Calculated properties

* bare wurtzite ZnO(10-10), reaction AlCl3 → AlCl2* + Cl* (dissociative adsorption), 1.34 nm² cell: r²SCAN+rVV10 product bond length r(Al–O) for the newly formed bond 1.79 angstrom, product bond length r(Cl–Zn) for the newly formed bond 2.38 angstrom
* α-cristobalite SiO2(101) with 4.9 single silanols per nm², reaction O-H* + Al(acac)3 → O-Al(acac)2* + Hacac (first ligand exchange), 1.63 nm² cell: r²SCAN+rVV10 product bond length r(Al–O) for the newly formed bond 1.74 angstrom
* bare monoclinic HfO2(-111), reaction AlMe2Cl → AlMeCl* + Me* (dissociative adsorption), 1.31 nm² cell: r²SCAN+rVV10 (remark: other bonds change too) product bond length r(Al–O) for the newly formed bond 1.78 angstrom, product bond length r(C–Hf) for the newly formed bond 2.25 angstrom